DFT results

rev-vdW-DF2 predicts that the reaction Mo(CH2CHCH2)Cp(CO)2* → Mo(CH2CHCH)Cp(CO)2* + H* on Mo(110) precovered with 4.6 H per nm² (in-plane cell area 1.75 nm²) has a stretched C-H bond length in the TS geometry (bond breaking) of 1.62 Å, a modulus of the imaginary harmonic frequency of the transition structure on a rigid slab of 954 1/cm, a Bader charge on the adsorbate in the transition state (net) of -2.96 e and a change in forward activation energy on including zero-point energy of -0.14 eV. rev-vdW-DF2 predicts that the elementary step CH3C(O)NCH2* + * → CH3C(O)NCH* + H* on Ru(10-15) has a stretched C-H bond length in the TS geometry (bond breaking) of 1.61 Å, a modulus of the imaginary harmonic frequency of the transition structure on a rigid slab of 806 1/cm, a Bader charge on the adsorbate in the transition state (net) of -0.82 e and a change in forward activation energy on including zero-point energy of -0.14 eV.